Relaxed structures from a DFT study of interstitial O near the interface of amorphous Al2O3 on amorphous InGaZnO4

They can include metastable forms and reference structures, such as a clean host or a free molecule. Learned potentials proposed many of the starting structures, and made any amorphous part.

A periodic cell (Al52Ga20In20O159Zn20, charge -2), relaxed in r2SCAN:
271
Lattice="11 0 0 0 11 0 0 0 25.6374" pbc="T T T"
O 5.289 6.982 0.07
Ga 8.296 3.655 0.211
O 0.234 9.91 0.195
In 2.499 3.854 0.479
Zn 6.978 0.262 0.667
Zn 3.558 0.546 0.691
Ga 5.565 5.223 0.883
O 8.963 5.256 0.863
In 10.918 6.115 1.033
O 5.805 3.215 1.095
In 3.416 7.382 1.119
O 1.327 7.727 1.141
In 9.156 8.944 1.093
O 3.747 5.266 1.381
O 7.258 7.999 1.53
O 9.05 2.65 1.611
O 0.347 0.941 1.719
O 3.037 2.165 1.706
Zn 10.966 2.871 1.698
O 3.26 9.929 1.742
Zn 1.385 9.694 1.777
O 0.858 4.526 2.125
O 5.849 0.328 2.307
Ga 5.748 2.147 2.525
O 9.774 7.364 2.523
O 8.714 10.548 2.461
O 6.377 5.508 2.612
Zn 8.451 5.697 2.68
Ga 10.29 0.257 3.042
O 4.312 7.68 3.014
In 6.404 7.625 3.366
Ga 2.796 2.064 3.52
Zn 8.86 2.878 3.524
O 0.377 9.722 3.478
In 4.139 9.884 3.619
O 7.1 2.196 3.811
Zn 5.025 4.77 3.82
O 1.305 6.747 3.794
O 4.572 2.669 3.874
Ga 1.37 4.883 3.907
Ga 10.885 7.888 3.888
In 7.296 10.998 4.086
O 1.355 2.975 4.159
O 9.255 4.637 4.162
O 9.986 1.425 4.428
O 3.214 4.955 4.429
O 5.976 9.416 4.404
O 2.874 0.497 4.519
Zn 3.185 6.97 4.479
O 7.615 6.992 4.959
O 2.931 8.844 5.115
Zn 1.479 10.112 5.067
Ga 5.735 2.531 5.444
O 6.108 4.366 5.455
O 8.639 10.115 5.461
Zn 0.252 3.012 5.737
O 10.555 8.121 5.655
In 8.14 5.123 5.822
O 6.549 0.969 5.923
O 0.93 4.983 5.925
O 4.254 6.489 6.314
In 9.723 0.573 6.408
In 8.523 8.26 6.412
In 2.931 4.38 6.509
O 4.233 2.542 6.62
Zn 2.909 1.047 6.704
Zn 0.227 6.611 6.683
O 0.708 10.763 6.72
O 9.833 2.627 7.024
In 3.745 8.337 6.997
O 1.661 2.627 7.149
O 9.299 6.374 7.274
O 4.121 10.466 7.27
Zn 5.606 5.432 7.355
In 6.367 10.864 7.637
O 7.408 4.442 7.699
O 1.618 7.789 7.657
O 6.964 8.829 7.74
Ga 0.75 9.413 7.979
O 8.44 0.464 8.108
O 4.049 4.527 8.293
In 8.112 2.595 8.46
Ga 4.42 2.694 8.614
O 6.108 1.902 8.659
O 10.076 9.128 8.724
In 0.311 3.053 8.765
Zn 8.503 5.564 8.928
O 4.151 8.422 9.079
O 3.359 1.204 9.184
O 5.945 6.184 9.207
Ga 3.87 10.33 9.183
O 1.935 9.844 9.385
O 10.946 1.183 9.625
O 9.453 3.853 9.573
Zn 2.218 7.716 9.633
In 6.285 8.207 9.641
O 5.718 10.427 9.78
O 1.744 3.889 10.013
In 9.368 10.925 9.956
Zn 1.665 0.6 10.159
Ga 4.655 5.276 10.195
O 8.316 7.067 10.209
Ga 9.964 7.927 10.189
O 0.484 6.971 10.422
O 4.613 3.39 10.479
Zn 6.13 1.297 10.567
O 8.09 1.504 10.576
O 3.197 6.433 10.72
Ga 2.932 3.013 11.23
O 9.74 9.397 11.353
In 1.266 5.361 11.579
In 9.229 2.85 11.652
O 2.219 1.418 11.775
O 5.449 5.924 11.923
Zn 7.509 6.243 11.92
Ga 4.245 7.497 11.947
O 5.91 8.493 11.941
O 3.389 9.35 11.855
O 10.986 3.702 12.152
O 5.264 1.203 12.26
O 8.169 4.521 12.387
Zn 5.013 10.318 12.397
O 2.854 4.27 12.546
O 10.169 1.141 12.831
Ga 0.995 1.277 13.13
Ga 9.811 8.909 13.132
O 8.315 7.717 13.203
Zn 4.392 4.938 13.398
O 0.575 8.254 13.437
Ga 2.31 9.105 13.352
O 3.319 7.313 13.504
Ga 5.946 2.05 13.706
O 0.602 5.591 13.651
O 7.799 2.188 13.815
Ga 6.711 8.416 13.759
Al 0.035 3.975 13.903
O 5.898 3.862 13.99
Al 7.796 4.053 14.05
O 1.556 10.744 13.967
O 6.277 10.172 14.059
O 1.058 2.624 14.36
O 9.519 9.909 14.619
Al 0.675 6.954 14.669
In 9.318 1.047 14.809
O 9.513 3.838 14.833
O 7.499 5.56 15.034
O 3.148 9.204 15.104
O 5.766 7.588 15.212
Al 3.693 7.486 15.335
O 5.333 1.438 15.385
O 4.171 5.68 15.373
O 10.231 7.207 15.626
O 2.018 6.752 15.736
Al 1.999 10.409 15.718
Al 6.205 10.911 15.663
Al 5.869 5.648 15.836
O 3.102 3.406 15.901
Al 1.433 2.531 16.131
Al 8.663 6.463 16.069
Al 9.86 8.947 16.091
O 7.845 0.266 16.223
Al 2.527 5.066 16.17
O 2.269 1 16.321
O 10.569 1.864 16.429
O 0.738 4.266 16.405
O 8.209 8.22 16.361
O 0.502 9.62 16.399
Al 4.609 2.719 16.46
Al 9.873 3.559 16.679
O 5.78 4.055 16.785
O 5.548 9.733 16.773
Al 6.527 8.202 16.933
O 8.107 2.747 17.198
O 8.937 5.1 17.189
O 4.02 7.657 17.332
O 6.676 6.368 17.361
Al 7.322 4.247 17.626
O 2.743 10.127 17.653
Al 7.909 1.106 17.783
O 2.636 5.247 17.941
Al 4.236 9.318 17.877
O 4.295 1.875 17.961
O 1.553 2.53 18.121
Al 1.023 9.528 18.117
Al 2.632 1.014 18.188
O 10.288 3.453 18.529
Al 1.148 4.315 18.51
Al 2.87 6.892 18.479
O 1.436 7.897 18.602
O 10.219 9.04 18.567
O 6.499 0.508 18.651
O 9.348 0.754 18.739
Al 10.9 1.762 18.699
O 6.783 8.489 18.701
O 0.895 0.171 18.831
O 0.095 5.719 18.835
Al 7.213 6.788 19.14
Al 9.461 5.003 19.235
O 7.509 4.652 19.327
O 8.946 6.796 19.346
Al 10.722 7.386 19.285
Al 5.107 1.429 19.502
O 4.583 9.434 19.601
Al 9.479 10.247 19.658
Al 6.363 9.902 19.825
O 3.324 0.819 19.945
O 3.525 6.753 20.126
O 1.829 4.244 20.313
O 6.012 6.317 20.344
O 5.973 2.768 20.426
O 0.429 1.861 20.482
O 7.996 10.131 20.517
Al 1.006 0.152 20.721
Al 6.191 4.56 20.759
O 2.034 9.674 20.796
O 5.616 0.326 20.912
O 9.786 4.685 20.963
O 0.141 7.412 21.007
Al 3.748 10.312 20.996
Al 2.921 5.412 21.078
O 10.452 10.349 21.074
Al 4.972 7.477 21.252
Al 1.286 2.991 21.444
O 6.236 8.755 21.509
O 4.36 4.501 21.608
Al 6.586 1.642 21.783
Al 1.697 8.138 21.8
Al 0.068 5.755 21.855
O 3.615 8.423 22.122
O 8.242 2.328 22.183
O 1.859 6.258 22.208
Al 7.621 9.615 22.171
O 7.189 4.848 22.283
Al 8.852 4.164 22.387
O 1.05 0.375 22.531
O 2.661 2.418 22.477
O 0.471 3.972 22.631
O 3.916 10.948 22.787
Al 4.115 3.31 22.877
O 9.093 9.029 22.949
Al 10.62 10.197 22.858
O 7.058 0.147 23.027
O 5.123 6.657 22.976
O 5.595 2.375 23.095
O 9.769 5.926 23.107
Al 2.491 0.823 23.312
O 0.762 8.817 23.267
Al 6.542 5.841 23.635
Al 8.62 1.594 23.774
Al 9.229 7.443 23.782
Al 4.193 7.971 23.777
Al 5.395 10.832 23.785
O 10.009 0.532 24.109
O 9.313 3.485 24.133
Al 0.078 3.9 24.309
O 7.536 7.184 24.256
O 5.383 9.166 24.385
O 4.014 3.495 24.641
O 2.782 8.024 24.798
O 6.566 4.582 24.941
O 2.142 0.561 24.982
Al 5.695 2.663 24.958
Al 0.99 8.414 25.012
O 7.494 1.987 25.125
O 1.01 5.125 25.144
O 5.178 0.859 25.228
O 10.232 7.657 25.229
O 0.565 2.573 25.367
O 7.706 9.746 25.433
Al 0.404 0.722 25.478
Al 6.612 8.253 25.465

A periodic cell (Al52Ga20In20O159Zn20, charge -2), relaxed in r2SCAN:
271
Lattice="11 0 0 0 11 0 0 0 25.6374" pbc="T T T"
Ga 8.262 3.771 0.247
O 0.237 9.959 0.249
O 7.483 9.389 0.267
In 2.567 3.953 0.524
O 5.729 7.098 0.536
Zn 3.418 0.483 0.81
Ga 5.679 5.268 1.036
O 8.963 5.384 0.962
In 3.663 7.548 1.032
Zn 6.045 10.466 0.956
In 9.344 9.152 1.071
O 5.864 3.252 1.165
In 10.958 6.216 1.156
O 1.462 7.854 1.16
O 4.276 9.595 1.21
O 3.832 5.409 1.31
O 9.031 2.784 1.624
O 0.172 1.036 1.698
O 3.126 2.295 1.695
Zn 10.938 2.971 1.663
Zn 1.379 9.682 1.902
O 0.901 4.559 2.136
O 9.614 7.544 2.5
O 5.698 0.358 2.629
Ga 5.718 2.188 2.59
O 8.692 10.526 2.569
O 2.578 10.949 2.63
O 6.359 5.583 2.836
Zn 8.399 5.776 2.815
Ga 10.248 0.315 3.096
O 4.21 7.634 3.132
In 4.167 9.842 3.447
Ga 2.739 1.811 3.484
Zn 8.811 2.91 3.524
O 0.256 9.747 3.578
O 0.951 6.703 3.734
O 7.09 2.196 3.859
O 4.518 2.714 3.93
Zn 4.88 4.716 3.896
Ga 1.274 4.836 3.967
Ga 10.637 7.986 3.995
O 1.421 2.952 4.169
O 9.296 4.636 4.2
In 7.259 10.951 4.189
Zn 2.756 7.128 4.282
In 5.964 7.32 4.316
O 9.977 1.469 4.5
O 5.897 9.388 4.517
O 3.124 5.18 4.598
O 2.882 0.677 4.982
Zn 1.531 10.293 5.029
O 7.846 6.961 5.065
O 2.849 8.865 5.117
Ga 5.75 2.536 5.46
O 6.134 4.376 5.482
O 8.601 10.056 5.552
Zn 0.214 2.854 5.686
O 10.559 8.097 5.798
O 0.831 4.892 5.928
In 8.241 5.041 5.92
O 6.615 1.015 6.008
O 4.964 6.842 6.151
In 9.68 0.535 6.464
In 2.809 4.193 6.498
In 8.6 8.239 6.634
O 4.275 2.58 6.687
Zn 0.228 6.522 6.731
O 0.626 10.716 6.739
Zn 2.949 1.038 6.87
In 3.824 8.354 6.908
O 9.778 2.614 7.056
O 1.578 2.586 7.197
Zn 5.644 5.416 7.336
O 4.248 10.404 7.328
O 9.348 6.295 7.416
O 1.685 7.687 7.616
O 7.401 4.389 7.747
In 6.365 10.85 7.683
O 7.029 8.848 7.88
Ga 0.745 9.299 7.883
O 8.424 0.426 8.182
O 3.996 4.634 8.21
In 8.088 2.551 8.508
Ga 4.428 2.733 8.61
O 6.084 1.874 8.726
O 10.075 9.048 8.688
In 0.236 3.064 8.765
Zn 8.442 5.513 9.02
O 4.153 8.329 9.039
O 3.326 1.179 9.057
O 5.978 6.122 9.248
Ga 3.857 10.245 9.197
O 1.929 9.792 9.311
O 9.414 3.825 9.642
Zn 2.224 7.644 9.579
O 10.905 1.202 9.668
In 6.26 8.158 9.683
O 5.636 10.385 9.915
Zn 1.649 0.583 10.019
O 1.675 3.901 10.014
In 9.366 10.906 10.004
Ga 4.611 5.288 10.169
Ga 9.955 7.881 10.169
O 8.3 7.045 10.264
O 4.523 3.411 10.428
O 0.476 6.936 10.409
Zn 6.123 1.274 10.603
O 8.071 1.479 10.625
O 3.167 6.402 10.737
Ga 2.856 3.01 11.209
O 9.735 9.353 11.339
In 1.196 5.33 11.596
O 2.191 1.376 11.678
In 9.237 2.835 11.678
O 3.382 9.311 11.813
O 5.412 5.892 11.94
Zn 7.484 6.22 11.944
Ga 4.216 7.462 11.954
O 5.897 8.443 11.969
O 5.205 1.203 12.268
O 10.986 3.653 12.258
Zn 5.027 10.295 12.284
O 8.133 4.493 12.391
O 2.806 4.226 12.565
O 10.128 1.055 12.781
Ga 0.955 1.239 13.021
Ga 9.795 8.904 13.122
O 8.31 7.702 13.238
Ga 2.305 9.095 13.313
Zn 4.381 4.87 13.361
O 0.558 8.262 13.431
O 3.27 7.321 13.502
O 0.566 5.601 13.642
Ga 5.925 2.012 13.707
O 7.773 2.149 13.805
Ga 6.7 8.413 13.757
O 1.556 10.731 13.905
O 5.878 3.827 14.018
Al 0.089 3.964 14.044
Al 7.774 4.016 14.046
O 6.277 10.167 14.053
O 1.02 2.483 14.335
O 9.505 9.91 14.613
Al 0.666 6.965 14.652
In 9.325 1.048 14.781
O 9.466 3.765 14.832
O 7.492 5.537 15.03
O 3.131 9.204 15.104
O 5.753 7.57 15.211
O 4.143 5.665 15.333
Al 3.669 7.478 15.313
O 5.33 1.417 15.397
O 10.232 7.22 15.629
Al 1.965 10.415 15.643
O 1.998 6.752 15.74
Al 6.212 10.897 15.657
O 3.096 3.372 15.846
Al 5.845 5.636 15.799
Al 8.664 6.466 16.033
Al 1.433 2.496 16.082
O 0.694 4.245 16.084
Al 2.482 5.026 16.076
Al 9.848 8.957 16.08
O 7.848 0.279 16.226
O 2.265 0.97 16.32
Al 4.61 2.723 16.433
O 8.201 8.215 16.355
O 0.49 9.648 16.382
O 10.561 1.853 16.479
Al 9.848 3.556 16.655
O 5.763 4.062 16.778
O 5.55 9.72 16.779
Al 6.521 8.179 16.916
O 8.096 2.782 17.227
O 8.953 5.122 17.178
O 3.986 7.64 17.287
O 6.668 6.348 17.352
Al 7.307 4.3 17.611
O 2.749 10.137 17.709
Al 7.905 1.129 17.775
Al 4.215 9.289 17.842
O 4.299 1.902 17.949
O 2.55 5.196 17.851
O 1.562 2.567 18.064
Al 1.011 9.569 18.096
Al 2.642 1.024 18.163
Al 2.764 6.858 18.337
O 10.335 3.499 18.493
O 6.493 0.505 18.642
Al 10.899 1.78 18.631
Al 1.184 4.292 18.637
O 1.393 7.923 18.555
O 10.206 9.083 18.565
O 6.764 8.469 18.694
O 0.883 0.204 18.825
O 9.336 0.803 18.753
O 0.141 5.729 18.89
Al 7.224 6.759 19.131
Al 9.482 5.022 19.219
O 7.502 4.704 19.323
O 8.961 6.809 19.317
Al 10.712 7.419 19.27
Al 5.115 1.464 19.489
O 4.572 9.316 19.616
Al 9.494 10.297 19.661
Al 6.396 9.931 19.791
O 3.338 0.84 19.91
O 3.496 6.722 19.946
O 1.918 4.24 20.334
O 5.966 6.348 20.318
O 0.467 1.932 20.444
O 5.994 2.767 20.438
O 8.008 10.162 20.505
Al 0.992 0.217 20.723
Al 4.882 7.737 20.738
Al 6.165 4.586 20.769
O 2.033 9.745 20.816
O 5.574 0.306 20.879
O 9.806 4.693 20.951
O 0.111 7.476 20.995
Al 3.75 10.393 20.986
Al 2.984 5.465 21.066
O 10.45 10.404 21.088
O 6.252 8.739 21.414
Al 1.333 3.005 21.479
O 4.399 4.536 21.634
Al 6.61 1.623 21.809
Al 0.1 5.784 21.824
Al 1.649 8.195 21.768
O 3.644 8.357 21.948
O 1.877 6.332 22.13
Al 7.6 9.609 22.142
O 8.27 2.333 22.194
O 7.196 4.835 22.268
Al 8.869 4.168 22.366
O 1.025 0.478 22.533
O 2.705 2.439 22.503
O 0.556 4.049 22.633
O 3.861 10.93 22.787
Al 4.157 3.337 22.927
Al 10.608 10.282 22.88
O 7.008 0.105 22.987
O 9.078 9.104 23
O 5.573 2.299 23.108
O 9.851 5.978 23.086
O 0.762 8.891 23.268
Al 2.475 0.857 23.35
O 5.052 6.517 23.434
Al 4.149 7.972 23.584
Al 6.57 5.767 23.654
Al 8.704 1.769 23.846
Al 9.325 7.483 23.762
Al 5.371 10.891 23.752
O 9.377 3.579 24.1
O 7.61 7.159 24.091
O 10.001 0.578 24.16
O 5.419 9.139 24.157
Al 0.133 4.011 24.319
O 4.081 3.478 24.683
O 2.817 8.04 24.697
O 2.106 0.542 25.008
Al 5.732 2.6 25.042
O 6.655 4.662 25.049
Al 1.062 8.46 25.02
O 7.509 2.159 25.054
Al 6.562 8.153 25.107
O 1.024 5.227 25.205
O 10.289 7.713 25.242
O 5.184 0.805 25.275
O 0.594 2.64 25.339
Al 0.383 0.804 25.52

A periodic cell (Al52Ga20In20O159Zn20), relaxed in r2SCAN:
271
Lattice="11 0 0 0 11 0 0 0 25.6374" pbc="T T T"
O 0.279 9.926 0.215
Ga 8.321 3.734 0.301
In 2.53 3.893 0.481
Zn 7.039 0.306 0.716
Zn 3.568 0.524 0.673
O 5.681 7.099 0.666
In 9.404 9.085 1.035
Ga 5.636 5.096 1.12
O 8.983 5.294 1.107
In 3.455 7.466 1.115
O 1.337 7.735 1.146
O 5.78 3.14 1.168
In 10.935 6.132 1.159
O 3.804 5.359 1.264
O 6.626 7.931 1.507
O 9.057 2.624 1.61
O 3.321 9.8 1.585
O 0.376 0.951 1.735
O 3.062 2.172 1.653
Zn 10.959 2.878 1.664
Zn 1.442 9.699 1.834
O 0.916 4.457 2.176
O 5.823 0.247 2.326
O 9.66 7.537 2.511
O 8.754 10.578 2.456
Ga 5.75 2.066 2.596
O 6.344 5.443 2.856
Zn 8.435 5.827 2.941
Ga 10.329 0.287 3.088
O 4.232 7.656 3.065
Ga 2.805 2.002 3.449
Zn 8.816 2.86 3.513
O 0.381 9.726 3.494
In 4.243 9.849 3.473
O 1.06 6.697 3.713
O 7.131 2.057 3.819
O 4.562 2.648 3.911
Ga 1.304 4.849 3.977
Ga 10.742 7.965 3.952
O 2.878 0.331 4.148
Zn 4.968 4.674 4.051
In 6.057 7.329 4.12
In 7.343 10.891 4.133
O 9.338 4.53 4.246
Zn 2.877 7.077 4.338
O 1.577 2.978 4.355
O 10.065 1.444 4.489
O 5.977 9.37 4.48
O 3.172 5.143 4.583
O 7.917 6.865 4.915
Zn 1.583 10.163 5.043
O 2.95 8.818 5.128
Ga 5.684 2.386 5.522
O 8.739 10.045 5.473
O 6.163 4.185 5.552
Zn 0.088 2.936 5.669
O 10.627 8.11 5.75
O 6.573 0.867 5.946
O 0.816 4.891 5.906
In 8.253 4.974 5.945
O 5.072 6.8 6.022
In 2.754 4.035 6.411
In 9.747 0.518 6.494
In 8.625 8.21 6.546
O 4.112 2.314 6.6
Zn 0.263 6.533 6.73
O 0.81 10.731 6.731
In 3.951 8.289 6.898
O 9.699 2.602 7.032
Zn 2.713 0.913 7.112
O 1.466 2.508 7.184
Zn 5.632 5.392 7.338
O 4.137 10.388 7.304
O 9.361 6.299 7.358
O 1.729 7.664 7.592
In 6.344 10.806 7.677
O 7.417 4.421 7.787
O 7.001 8.78 7.766
Ga 0.806 9.274 7.899
O 3.989 4.507 8.029
O 8.418 0.392 8.156
In 8.07 2.546 8.516
O 6.06 1.867 8.645
Ga 4.394 2.702 8.557
O 10.109 9.039 8.627
In 0.227 3.034 8.811
Zn 8.511 5.514 9.015
O 4.192 8.3 9.015
O 3.316 1.152 9.115
O 5.923 6.1 9.236
Ga 3.859 10.193 9.211
O 1.948 9.747 9.344
O 10.94 1.102 9.546
Zn 2.251 7.556 9.537
O 9.424 3.809 9.644
In 6.303 8.131 9.649
O 5.685 10.368 9.804
O 1.684 3.893 10.002
In 9.348 10.919 10.007
Zn 1.642 0.501 10.117
Ga 9.983 7.893 10.133
O 8.308 7.063 10.22
Ga 4.689 5.277 10.312
O 4.529 3.411 10.375
O 0.478 6.902 10.362
Zn 6.1 1.25 10.55
O 8.053 1.506 10.583
O 3.202 6.401 10.748
Ga 2.873 3.005 11.189
O 9.752 9.355 11.307
In 1.194 5.318 11.597
O 2.178 1.396 11.695
In 9.184 2.843 11.726
O 3.397 9.356 11.804
O 5.439 5.917 11.991
Zn 7.531 6.277 11.967
Ga 4.229 7.5 11.955
O 5.906 8.473 11.955
O 5.22 1.21 12.233
O 10.957 3.663 12.26
O 8.123 4.535 12.395
Zn 5.012 10.315 12.383
O 2.836 4.236 12.53
O 10.113 1.05 12.748
Ga 0.933 1.265 13.028
Ga 9.803 8.939 13.111
O 8.312 7.742 13.22
Ga 2.3 9.116 13.302
Zn 4.359 4.894 13.418
O 0.557 8.277 13.407
O 3.273 7.355 13.495
O 0.585 5.612 13.637
Ga 5.933 2.031 13.678
O 7.788 2.18 13.754
Ga 6.7 8.432 13.766
O 1.542 10.75 13.889
O 5.874 3.836 14.011
Al 0.065 3.991 14.053
Al 7.754 4.059 14.054
O 6.261 10.187 14.06
O 0.99 2.506 14.337
Al 0.661 6.987 14.641
O 9.499 9.931 14.608
In 9.318 1.067 14.778
O 9.441 3.803 14.842
O 7.475 5.581 15.037
O 3.136 9.242 15.089
O 5.748 7.61 15.223
O 4.139 5.701 15.336
Al 3.662 7.516 15.315
O 5.325 1.449 15.369
O 10.226 7.241 15.614
Al 1.964 10.447 15.625
O 1.992 6.785 15.734
Al 6.195 10.93 15.664
O 3.083 3.407 15.83
Al 5.837 5.694 15.827
Al 8.662 6.491 16.04
Al 1.418 2.524 16.081
O 0.677 4.271 16.084
Al 2.465 5.057 16.08
Al 9.848 8.978 16.083
O 7.835 0.318 16.218
O 2.258 0.999 16.307
Al 4.608 2.764 16.405
O 8.2 8.241 16.362
O 0.496 9.67 16.361
O 10.54 1.876 16.473
Al 9.829 3.579 16.666
O 5.756 4.104 16.774
O 5.548 9.755 16.798
Al 6.527 8.22 16.935
O 8.083 2.817 17.247
O 8.937 5.152 17.198
O 3.974 7.671 17.294
O 6.65 6.393 17.375
Al 7.286 4.332 17.632
O 2.756 10.172 17.711
Al 7.912 1.159 17.771
O 4.306 1.941 17.925
O 2.535 5.221 17.855
Al 4.212 9.314 17.857
Al 2.647 1.059 18.142
O 1.551 2.586 18.06
Al 1.009 9.591 18.071
Al 2.747 6.885 18.337
O 10.329 3.52 18.502
O 10.194 9.101 18.532
O 6.497 0.549 18.648
Al 10.898 1.796 18.644
Al 1.167 4.313 18.638
O 1.384 7.956 18.559
O 6.756 8.51 18.719
O 0.886 0.208 18.829
O 9.335 0.818 18.755
O 0.13 5.755 18.896
Al 9.468 5.055 19.216
Al 7.213 6.794 19.154
O 7.472 4.757 19.344
O 8.954 6.845 19.334
Al 10.708 7.448 19.273
Al 5.128 1.537 19.468
O 4.572 9.355 19.648
Al 9.496 10.304 19.649
Al 6.398 9.986 19.788
O 3.341 0.909 19.895
O 3.462 6.762 19.956
O 1.895 4.249 20.343
O 0.463 1.919 20.448
O 5.961 6.412 20.368
O 5.982 2.829 20.463
O 8.008 10.18 20.509
Al 1.008 0.201 20.712
Al 6.157 4.651 20.817
Al 4.853 7.782 20.763
O 5.575 0.373 20.873
O 2.111 9.753 20.864
O 9.768 4.719 20.95
O 0.124 7.489 21.002
Al 3.787 10.503 20.95
Al 2.951 5.491 21.065
O 10.474 10.371 21.07
Al 1.313 3.004 21.477
O 6.205 8.798 21.494
O 4.385 4.612 21.66
Al 6.591 1.674 21.821
Al 0.055 5.796 21.815
Al 1.691 8.17 21.787
O 3.646 8.194 22.066
Al 7.612 9.629 22.141
O 8.256 2.365 22.243
O 1.822 6.28 22.167
Al 8.862 4.22 22.4
O 7.179 4.896 22.351
O 1.038 0.466 22.525
O 2.714 2.459 22.494
O 0.451 3.983 22.637
O 3.904 10.916 22.777
Al 4.147 3.394 22.928
Al 10.632 10.244 22.859
O 6.996 0.12 23
O 9.085 9.068 22.96
O 5.616 2.425 23.127
O 9.774 5.948 23.092
Al 2.502 0.855 23.307
O 0.789 8.865 23.275
Al 4.178 7.893 23.705
Al 8.7 1.715 23.85
Al 6.591 5.78 23.797
O 5.006 6.393 23.772
Al 9.271 7.473 23.77
Al 5.382 10.79 23.773
O 10.025 0.558 24.151
O 9.319 3.547 24.201
Al 0.1 3.945 24.327
O 7.587 7.193 24.289
O 5.393 9.102 24.355
O 4.051 3.455 24.696
O 2.825 8.046 24.8
O 2.156 0.56 24.968
Al 5.703 2.6 25.007
Al 1.033 8.404 25.013
O 5.207 0.799 25.229
O 7.509 1.972 25.167
O 6.701 4.589 25.154
O 0.992 5.16 25.21
O 10.275 7.662 25.22
Al 6.694 8.354 25.339
O 0.587 2.595 25.36
Al 0.442 0.754 25.487
O 7.787 9.721 25.564
